First-principles data

Crystal & Symmetry & System & Theory & Remark & Result \\
\hline
Na$_{6}$CrO$_{4}$(O$_{2}$)$_{2}$ & P2$_{1}$/c & - & r²SCAN & - & bulk modulus 35 GPa \\
Li$_{4}$MgSi$_{2}$ & R-3m & - & r2SCAN+rVV10 & - & formation energy -0.18 eV per atom \\
Zr24RuW7N48 & Cm & - & r²SCAN & - & volume 12.4 Å³ per atom \\
Mn4AlBi2Sb2 & P42/m, no. 84 & - & r²SCAN & - & shear modulus 17 GPa; Young's modulus 46 GPa \\
Cu$_{2}$VI$_{5}$(100) & Pm & - & r²SCAN & - & adsorption energy of H by r2SCAN 0.40 eV; adsorption energy of CO by r2SCAN -0.86 eV; adsorption energy of H less that of CO by r2SCAN 1.26 eV \\
Mg$_{3}$Pt$_{4}$Au$_{2}$Ga$_{2}$Bi(001) & I4/mmm & - & RPBE & - & adsorption energy of Cl by RPBE -0.37 eV \\
Sr23SiO24 & Cm & - & r²SCAN & - & bulk modulus 84 GPa \\
ScTiRu$_{4}$AlSi & P4/mmm & - & r²SCAN & - & root-mean-square Fermi velocity 3.48 10⁵ m/s; plasma frequency along a 4.34 eV; plasma frequency along b 4.34 eV; plasma frequency along c 4.28 eV \\
MgSc$_{2}$SnO$_{6}$ & R-3 & - & r²SCAN & - & theoretical band gap 4.69 eV \\
CuZr2N3 & R-3m & - & a learned potential, on a structure that the potential relaxed and DFT didn't & - & volume by a learned potential, on a structure that it relaxed and DFT didn't 13.12 Å³ per atom; formation energy by a learned potential, on a structure that it relaxed and DFT didn't -1.273 eV per atom; energy above rivals by a learned potential, on a structure that it relaxed and DFT didn't 47 meV per atom \\
CuMgBeAlS$_{4}$ & I-4 & Ni$_\text{Cu}$ center & the study of a defect (r2SCAN, along one configuration coordinate) & - & defect's Huang-Rhys factor 5.9; room-temperature width of the acceptor's emission band 0.32 eV \\
Li$_{3}$Ti$_{3}$Ta$_{5}$Co$_{8}$Si$_{8}$ & Amm2 & - & r²SCAN & - & net magnetic moment 0.00 μB per atom \\
HgCd$_{2}$Te$_{3}$ & Cc & Cu$_\text{i}$ center & r2SCAN+rVV10 & - & binding energy of one added Cu atom -1.77 eV; volume that one added Cu atom takes up 18.6 Å³; change of the cell's net moment with one Cu atom added 0.00 μB \\
HgInAlSiAs4 & I-4 & - & HSE06 & - & theoretical least direct gap 1.08 eV; theoretical band gap with spin-orbit coupling 1.01 eV; density 5.63 g/cm³; energy above competing phases 12 meV/atom \\
CsY$_{3}$F$_{10}$ & Fm-3m & - & r²SCAN & - & net magnetic moment 0.00 μB per atom \\
Y$_{6}$Ge$_{5}$Te & Cmcm & - & r²SCAN & - & volume 23.9 Å³ per atom \\
CaMg$_{2}$P$_{2}$ & P-3m1 & - & HSE06 & - & net magnetic moment 0.00 μB per atom \\
Fe$_{15}$Pd$_{44}$P & P4/m & - & r²SCAN & - & formation energy -0.16 eV per atom \\
orthorhombic ZnSiN2 & Pna21 & - & HSE06 & - & theoretical band gap 4.90 eV \\
Zn$_{6}$Ga$_{10}$Ge$_{9}$N$_{26}$ & P3 & - & r²SCAN & - & volume 11.5 Å³ per atom \\
palladium dioxide (PdO$_{2}$) & P-3m1 & - & HSE06 & - & theoretical band gap 2.46 eV \\
Hf$_{6}$Pt$_{8}$N$_{3}$ & P-3 & no spin & r²SCAN & - & formation energy -1.11 eV per atom \\
W3Al2Si4 & C2 & (001) surface & the study of adsorption in HSE06 (starting from r2SCAN's structures) & - & adsorption energy of H by HSE06 -0.68 eV; adsorption energy of N by HSE06 -1.37 eV; adsorption energy of H less that of N by HSE06 0.70 eV \\
L-LiTa$_{3}$O$_{8}$ & - & - & the study of doping limits (r2SCAN, against HSE06's band edges) & - & n-type doping limit below the conduction-band bottom 0.21 eV; p-type doping limit above the valence-band top 2.23 eV \\
HgIr2S5 & C2/m & - & r²SCAN & - & volume 20.7 Å³ per atom \\
W3Ga2Si4 & I4/mmm & - & r2SCAN+rVV10 & - & volume 13.9 Å³ per atom \\
Zr$_{5}$CN$_{4}$ & P6$_{3}$/mmc & - & r²SCAN & - & formation energy -1.74 eV per atom \\
Ni$_{2}$PtIrO$_{8}$ & Cmm2 & - & HSE06 & the magnetic order is undecided & net magnetic moment 0.00 μB per atom \\
TaNi2Ru & P42/mmc & - & r²SCAN & - & formation energy -0.33 eV per atom \\
Ta$_{3}$Au & P4/nmm & - & r²SCAN & - & bulk modulus 206 GPa \\
BaTa$_{2}$Se$_{4}$ & Pbcm & - & HSE06 & - & theoretical least direct gap 1.04 eV; theoretical band gap with spin-orbit coupling 0.79 eV \\
Na$_{2}$Hg$_{2}$CdS$_{4}$ & Pbcn & - & r2SCAN+rVV10 & - & volume 22.8 Å³ per atom \\